At the PET-OMAD-S (machine-learned potential) level, orthorhombic Ge8SiC [Imm2] (-1.2% (001) biaxial strain) (remark: without LO-TO splitting) shows a highest zone-center phonon of 512 cm⁻¹.
According to PBEsol, rhombohedral Ga3Al2N4As [R3m] (remark: without LO-TO splitting) has a highest zone-center phonon of 786 cm⁻¹.
At the LDA level, trigonal PbCd2STe2 [P3m1] (remark: without LO-TO splitting) shows a highest zone-center phonon of 243 cm⁻¹.
According to HISS+SOC, trigonal Na2PbCl6 [P-3m1] (remark: without LO-TO splitting) has a highest zone-center phonon of 302 cm⁻¹.
At the PBEsol level, Li4Se3S [P3m1] (remark: without LO-TO splitting) shows a highest zone-center phonon of 344 cm⁻¹.
According to SevenNet-0 (machine-learned potential), tetragonal Mg5S4Te [I-4m2] (+2.25% (001) biaxial strain, out-of-plane dimension fixed) (remark: without LO-TO splitting) has a highest zone-center phonon of 326 cm⁻¹.
At the r²SCAN level, rhombohedral In2N [R-3m] (remark: without LO-TO splitting) shows a highest zone-center phonon of 310 cm⁻¹.
At the HSE06+D3(BJ) level, AsNS2F6 [C2/m] (remark: without LO-TO splitting) shows a highest zone-center phonon of 1574 cm⁻¹.
According to PBEsol, LaZrCo2Si2 [P-3m1] (-1% biaxial strain in the (0001) plane) (remark: without LO-TO splitting) has a highest zone-center phonon of 339 cm⁻¹.
According to PBEsol, tetragonal CaZnBi [I4/mmm] (remark: without LO-TO splitting) has a highest zone-center phonon of 197 cm⁻¹.
According to LDA, trigonal Sn2P2Te5 [P-3m1] (lattice parameters set to Ge2P2Te5 values) (remark: without LO-TO splitting) has a highest zone-center phonon of 271 cm⁻¹.
According to r²SCAN, trigonal RuCoPbO6 [P312] (P = 8 GPa) (remark: without LO-TO splitting) has a highest zone-center phonon of 693 cm⁻¹.
According to r²SCAN, orthorhombic MgZn4SeTe4 [Imm2] (remark: without LO-TO splitting) has a highest zone-center phonon of 305 cm⁻¹.
According to PET-OMat-S (machine-learned potential), tetragonal ZrRhAu2 [P4/mmm] (remark: without LO-TO splitting) has a highest zone-center phonon of 175 cm⁻¹.
At the PBEsol level, tetragonal SrCuTeF [P4/nmm] (under uniaxial strain of -1.2% in the [100] direction) (remark: without LO-TO splitting) shows a highest zone-center phonon of 275 cm⁻¹.
At the PET-OMat-S (machine-learned potential) level, Ni4GaAl3 [P4/mmm] (remark: without LO-TO splitting) shows a highest zone-center phonon of 347 cm⁻¹.
According to r2SCAN+D3(BJ), orthorhombic LaBrI2 [Cmcm] (+3% (010) biaxial strain, out-of-plane dimension fixed) (remark: without LO-TO splitting) has a highest zone-center phonon of 155 cm⁻¹.
At the PET-MAD-S 1.6 (machine-learned potential) level, trigonal SrMgZn2Ge2 [P-3m1] (remark: without LO-TO splitting) shows a highest zone-center phonon of 225 cm⁻¹.
At the PET-MAD-S 1.6+D3(BJ) (machine-learned potential) level, rhombohedral Rb2ZrCl6 [R-3] (+3.6% (11-20) biaxial strain, out-of-plane dimension fixed) (remark: without LO-TO splitting) shows a highest zone-center phonon of 322 cm⁻¹.
At the r²SCAN level, CaPd2AsP3 [Imm2] (remark: without LO-TO splitting) shows a highest zone-center phonon of 505 cm⁻¹.
At the PBEsol level, monoclinic NaLiSrBr4 [Cm] (remark: without LO-TO splitting) shows a highest zone-center phonon of 287 cm⁻¹.
According to PBEsol, orthorhombic TiTaNi2Si2 [Amm2] (remark: without LO-TO splitting) has a highest zone-center phonon of 418 cm⁻¹.
At the r²SCAN level, monoclinic Ca2WS5 [C2] (remark: without LO-TO splitting) shows a highest zone-center phonon of 476 cm⁻¹.
At the PET-MAD-S 1.6 (machine-learned potential) level, orthorhombic Sc4As3S [Cmmm] (remark: without LO-TO splitting) shows a highest zone-center phonon of 262 cm⁻¹.